alpha-strontium pyrovanadate (P-1), (010) slab, terminated by O over 2 O
functional: r2SCAN
surface energy γ: 0.5 J m⁻²

FeS6F2 (P-1), (012) surface, ending in S over F
functional: r2SCAN+rVV10
m_loc of the uppermost Fe sites: 3.19 Bohr magnetons

wurtzite aluminum nitride, C substituting for N adjacent to O substituting for N
functional: r2SCAN
Eb (> 0 is attractive) for C_N⁺¹ + O_N⁺¹ → (C_N-O_N)⁺²: -0.40 eV
Eb (> 0 is attractive) for C_N⁰ + O_N⁺¹ → (C_N-O_N)⁺¹: 0.09 eV
Eb (> 0 is attractive) for C_N⁻¹ + O_N⁺¹ → (C_N-O_N)⁰: 0.63 eV
Eb (> 0 is attractive) for C_N⁻¹ + O_N⁻¹ → (C_N-O_N)⁻²: -0.21 eV

tetragonal Ir5 La8 Pd1 (I-4), (101) slab, terminated by Ir over Pd
functional: r2SCAN
WF: 3.3 eV

CaAl2O4 (P21/m), (101) surface, ending in AlO over AlO3, from the bulk band edges
functional: HSE06
IP: 6.7 eV

cubic ordered Mg₀.₂₅Cd₀.₇₅S (P-43m), Er substituting for Cd
functional: r2SCAN+rVV10 with HSE06 band edges
remark: 4f levels left out
(0/+1) donor level above the valence band: 2.65 eV
(0/+1) donor level below the conduction band: 0.04 eV

CaC2-type barium peroxide, H interstitial
functional: r2SCAN with HSE06 band edges
(-1/+1) transition level above the valence band: 0.98 eV
(-1/+1) transition level below the conduction band: 2.84 eV

cubic ordered Mg₀.₇₅Hg₀.₂₅S (P-43m), (210) slab, terminated by half a plane of Mg over S, from the bulk band edges
functional: HSE06
E_vac − E_CBM: 3.8 eV

monoclinic hafnium oxide (P2₁/c), Al substituting for Hf adjacent to Si substituting for Hf
functional: r2SCAN
remark: some electrons of Al_Hf–Si_Hf(-3) may be the host's own
metastable (-3/-2) triple acceptor level above the valence band: 4.39 eV

rhombohedral As2 Cu4 K1 (R-3m), (10-11) slab, terminated by Cu over Cu
functional: r2SCAN
WF: 3.9 eV

CoRu (Pmma), dilute Mn solute
functional: r2SCAN
remark: it replaces Co
solution enthalpy at the solid solubility limit: 0.05 eV
solute misfit volume: 1.8 Å³ per solute atom
μ_solute: 2.9 Bohr magnetons

AgCd2AlTe4 (I-42m), Cr on Al's site
functional: HSE06
(0/+1) donor level above the valence band: 0.07 eV
(0/+1) donor level below the conduction band: 1.76 eV
(-1/0) acceptor level above the valence band: 0.72 eV
(-1/0) acceptor level below the conduction band: 1.10 eV